GAM run on PbFCl-type GdOCl finished: magnetization M = 2.33 Bohr magnetons per atom